First-principles data

Calculations on the reaction O-[C3H9Si]* + Ru(acac)3 → O-Ru(acac)2* + [C3H9Si]acac (Ru(acac)3 = tris(acetylacetonato)ruthenium) at a full inhibitor layer of (dimethylamino)trimethylsilane (bound by SiMe3(NMe2) + H* → SiC3H9* + C2H7N; 2.8 per nm²), less one molecule per cell, on a-SiO2 (4.1 OH/nm²) (1.45 nm² cell, gas at 10 Pa) with transition-state theory on HSE06-D3(BJ)//r²SCAN+rVV10 (remark: not checked against measurements; a higher saddle may lie on the way; crowded by its periodic images; one patch of a glass that a learned potential made; the slab has a lower form; with estimated vibrations) yield a log10[k(250 °C)/s⁻¹] for the adsorbed precursor state reacting of -25.8.

With transition-state theory on ωB97M-V//r²SCAN+rVV10, we obtain for the reaction Ru(chd)(CO)2* + H2 → RuH(CO)2(chd·H)* (and then RuC8H10O2 leaves to the gas) on amorphous Si3N4 with 4.3 NH2 and 4.3 NH per nm², carrying the product of Ru(chd)(CO)3 → Ru(chd)(CO)2* + CO (1.16 nm² cell, gas at 10 Pa) (remark: not checked against measurements; its edge-sharing tetrahedra may be unusually reactive; one patch of a glass that a learned potential made; the slab has a lower form) a log10[k(250 °C)/s⁻¹] for the adsorbed precursor state reacting of 3.8.

Calculations on the reaction O-[C5H13O2Si]* + Hf(NMe2)4 → O-Hf(NMe2)3* + [C5H13O2Si]NMe2* (Hf(NMe2)4 = tetrakis(dimethylamido)hafnium) at a full inhibitor layer of trimethoxy(propyl)silane (bound by Si(nPr)(OMe)3 + H* → SiC5H13O2* + CH4O; 2.5 per nm²) on amorphous HfO2 with 6.7 OH per nm² (1.19 nm² cell, gas at 10 Pa) with transition-state theory on ωB97M-V//r²SCAN+rVV10 (remark: not checked against measurements; from a constrained structure, not a true saddle; one patch of a glass that a learned potential made; with estimated vibrations) yield a log10[k(250 °C)/s⁻¹] for the adsorbed precursor state reacting of -23.5.